Simulation summary

formula & functional & ΔE vs. initial structure [eV] \\
\hline
Si: silicon with 2 B, 1 F and 1 H added, and 1 Si removed, in charge state −1, structure a519aa & PBEsol & -0.19 \\